Computed values

When the (11-20) surface of In5N4P (R3m) (3.6 Å film) is calculated with HSE12 (remark: doubtful: it includes the strain energy of another functional's geometry), the surface energy is 0.79 J/m².
When Co₂ZnSi (110) (Fm3̄m, no. 225) (film thickness 7.9 Å) is calculated with vdW-DF3-opt2 (remark: doubtful: it includes the strain energy of another functional's geometry), the surface energy is 1.89 J/m².